Computed values

According to HISS, the (010) surface of SnSi8C in Cm (5.6 Å film) (remark: doubtful: the run may have ended in a false, metastable or unconverged electronic or spin state) has an electron work function of 4.90 eV.

According to v2-sregTM, a (112̄0) surface slab of TiAuAl intermetallic (thickness ≈ 11 Å, Ga substituted for the outermost Al) (remark: doubtful) has an electron work function of 4.72 eV.

According to GGA-PBEsol, a (100) surface slab of YRh₂B₂C (thickness ≈ 8 Å, Pd substituted for the outermost Rh) has an electron work function of 4.25 eV.

At the rev-vdW-DF2 level, the (010) surface plane of TiWB₂ (titanium tungsten boride) in Pmc2₁ (13.4 Å slab) shows an electron work function of 4.75 eV.

According to r²SCAN, the (100) surface of Au3Ag4 in C2/m (12.3 Å film) has an electron work function of 4.78 eV.

According to GGA-PBEsol, the (100) surface plane of MgCuZn₂Se₄ (magnesium copper zinc selenide) in I4̄2m (14.0 Å slab) has an electron work function of 5.22 eV.

At the r2SCAN+SOC level, the (110) surface of Ag2Cu3 in P4/mmm (7.9 Å film) shows an electron work function of 4.38 eV.

At the PBEsol+D4 level, a (100)-oriented UPS surface in P4/nmm (7.4 Å slab) shows an electron work function of 3.99 eV.

At the LDA level, the (100) surface plane of YZnNiGe₂ (yttrium zinc nickel germanide) in I4̄m2 (6.0 Å slab) shows an electron work function of 4.29 eV.

According to r2SCAN+SOC, the (101̄0) surface plane of La₂Cu₆P₃ (lanthanum copper phosphide) in P6̄2m (18.5 Å slab) has an electron work function of 2.75 eV.

According to LDA, the (101̄1) surface plane of Au₄In₂Sb (gold indium antimonide) in R3̄m (9.3 Å slab) (remark: doubtful: the cells may differ in a second way, such as a distortion that only some of them made, so their differences needn't come from the stated change) has an electron work function of 4.72 eV.

At the r2SCAN+SOC level, the (110) surface plane of Ir₄PtAl₅ intermetallic in P4/mmm (8.3 Å slab) shows an electron work function of 5.08 eV.

At the HSE06 level, a (101) surface slab of HfPt₂ intermetallic (~13 Å thick ({301} of the parent tetragonal lattice)) shows an electron work function of 4.70 eV.

At the HSE06 level, the (100) surface plane of Pt₇SnSb₂ (platinum tin antimonide) in I4/mmm (4.0 Å slab) shows an electron work function of 5.08 eV.

According to BEEF-vdW, the (10-10) surface of MgCu5 in R32 (6.5 Å film) has an electron work function of 4.10 eV.

At the HISS level, a (001) surface slab of Zr₃Se₄ (zirconium selenide) (thickness ≈ 12 Å, Te substituted for the outermost Se) shows an electron work function of 4.76 eV.

At the GGA-PBEsol level, the (010) surface plane of Ti₄TaMn intermetallic in C2/m (8.9 Å slab) shows an electron work function of 4.42 eV.

At the HISS level, the (112̄0) surface plane of HfAuZn₄ intermetallic in P6/mmm (6.4 Å slab) shows an electron work function of 4.56 eV.

At the LDA level, the (101) surface of FeCu2Al4 in I4/mmm (11.5 Å film) shows an electron work function of 4.65 eV.

According to MS-B86bl, the (110) surface plane of Hf₅In intermetallic in P4/mmm (8.8 Å slab) has an electron work function of 3.77 eV.

At the r²SCAN level, the (100) surface of BaCoSi in P4/nmm (7.8 Å film) shows an electron work function of 2.76 eV.

According to GGA-PBEsol, the (10-11) surface of BaCa2Mg2Sn2 in R-3m (13.0 Å film) has an electron work function of 3.42 eV.

At the r²SCAN level, a (010) surface slab of diiron carbide (Fe₂C) (thickness ≈ 10 Å, Mn substituted for the outermost Fe) (remark: doubtful) shows an electron work function of 4.22 eV.

According to vdW-DF, the (101̄0) surface plane of IrNi intermetallic in R3̄m (3.8 Å slab) has an electron work function of 4.61 eV.